Simulation summary

in-layer W interstitial defect in free-standing ML 2H-WS2 / dielectric-dependent range-separated hybrid r²SCAN (remark: a further charge may be stable) / thermodynamically stable charge state with the Fermi level at mid-gap: 0.00 e / maximum stable defect charge q_max: 1 e / smallest stable q (signed): -1 e
an adatom of Fe on free-standing monolayer 2H-WSe2 / rev-vdW-DF2 / thermodynamically stable charge state with the Fermi level at mid-gap: 0.00 e
Ga_BV_N centre in freestanding single-layer hexagonal BN / rev-vdW-DF2 / thermodynamically stable charge state with the Fermi level at mid-gap: 0.00 e
Mo on S's site in free-standing monolayer MoS2 (2H) under 2% biaxial tension / rev-vdW-DF2 / thermodynamically stable charge state with the Fermi level at mid-gap: 0.00 e
Ti_Mo–H_ad complex in free-standing monolayer 2H-MoTe2 / r²SCAN+rVV10 / thermodynamically stable charge state with the Fermi level at mid-gap: -1 e